Calculated properties

Within DFT-LDA, the (001) surface of Cu2ZrTe3 (C2/m) (21.4 Å film) (remark: doubtful: it includes the strain energy of another functional's geometry) is found to have a specific surface energy of 0.42 J/m².

Ca2CdAsBi(100) (Cmc21) (4.5-Å-thick slab) was studied in DFT-LDA (remark: doubtful: it includes the strain energy of another functional's geometry), where its specific surface energy equals 0.74 J/m².

The (100) surface of Ti2Ag3 (P4/nmm) (8.3 Å film) was studied in SevenNet-0 (machine-learned potential), where its specific surface energy equals 1.27 J/m².

Within DFT (PBEsol), the (001) surface of Sc2TaNbGe2 (P-4m2) (7.4 Å film) is found to have a specific surface energy of 1.20 J/m².